Simulation summary

DFT-r2SCAN predicts that Ag$_{3}$CaO$_{4}$ (Pm$\bar{3}$n) has an Ag 4d partial density of states at the Fermi level per eV per Ag atom of 0.37, a Ca 3d partial density of states at the Fermi level per eV per Ca atom of 0.009 and an O 2p partial density of states at the Fermi level per eV per O atom of 0.37.
DFT-r2SCAN gives Ag$_{4}$Au$_{4}$Pd (I4/mmm) a Pd 4d partial density of states at the Fermi level per eV per Pd atom of 0.21, an Ag 4d partial density of states at the Fermi level per eV per Ag atom of 0.051 and an Au 5d partial density of states at the Fermi level per eV per Au atom of 0.075.
DFT-r2SCAN gives LaPPtRh (P4/nmm) a La 5d partial density of states at the Fermi level per eV per La atom of 0.41, a La 4f partial density of states at the Fermi level per eV per La atom of 0.087, a Rh 4d partial density of states at the Fermi level per eV per Rh atom of 0.82, a Pt 5d partial density of states at the Fermi level per eV per Pt atom of 0.17 and a P 3p partial density of states at the Fermi level per eV per P atom of 0.38.
DFT-r2SCAN predicts that Ce$_{3}$InNiPt$_{2}$Sn$_{2}$ (Amm2) has a Ce 5d partial density of states at the Fermi level per eV per Ce atom of 0.29, a Ce 4f partial density of states at the Fermi level per eV per Ce atom of 1.75, a Ni 3d partial density of states at the Fermi level per eV per Ni atom of 0.16, a Pt 5d partial density of states at the Fermi level per eV per Pt atom of 0.073, an In 5s partial density of states at the Fermi level per eV per In atom of 0.018 and an In 5p partial density of states at the Fermi level per eV per In atom of 0.19.
DFT-r2SCAN gives Ir2Cu3Zn3 (Pmmm) an Ir 5d partial density of states at the Fermi level per eV per Ir atom of 0.42, a Cu 3d partial density of states at the Fermi level per eV per Cu atom of 0.090 and a Zn 3d partial density of states at the Fermi level per eV per Zn atom of 0.011.
DFT-r2SCAN gives Co$_{3}$Ni$_{3}$S$_{8}$ (R$\bar{3}$m) a Ni 3d partial density of states at the Fermi level per eV per Ni atom of 0.66, a Co 3d partial density of states at the Fermi level per eV per Co atom of 0.54 and a S 3p partial density of states at the Fermi level per eV per S atom of 0.35.
DFT-r2SCAN predicts that CoFe$_{4}$PtSi$_{2}$ (P$\bar{4}$m2) has a Fe 3d partial density of states at the Fermi level per eV per Fe atom of 0.17, a Co 3d partial density of states at the Fermi level per eV per Co atom of 0.14, a Pt 5d partial density of states at the Fermi level per eV per Pt atom of 0.14 and a Si 3p partial density of states at the Fermi level per eV per Si atom of 0.20.
DFT-r2SCAN gives Fe$_{3}$NiPt$_{12}$ (P4/mmm) a Fe 3d partial density of states at the Fermi level per eV per Fe atom of 0.42, a Ni 3d partial density of states at the Fermi level per eV per Ni atom of 1.18 and a Pt 5d partial density of states at the Fermi level per eV per Pt atom of 0.61.